{"formula": "short-circuited thin-film capacitor of (001)-oriented P4mm PbZr0.5Ti0.5O3 contacted by the SrO planes of two SrNbO3(001) electrodes", "case": "17 cation planes thick, ending in (Zr,Ti)O2, ordered alloy, cubic perovskite SrNbO3 strained to fit the film, abrupt single-domain model, at the interface that the polarization points toward", "xc": "r2SCAN+rVV10", "remark": "not checked against measurements", "area-normalised count of contacts from film zirconium to electrode strontium [per nm²]": 12.6, "closest Zr(film)···Sr(electrode) contact [angstrom]": 3.47, "mean interfacial bond length between film Zr and electrode Sr [angstrom]": 3.47, "area-normalised count of contacts from film lead to electrode strontium [per nm²]": 6.3, "closest Pb(film)···Sr(electrode) contact [angstrom]": 3.90, "mean interfacial bond length between film Pb and electrode Sr [angstrom]": 3.90}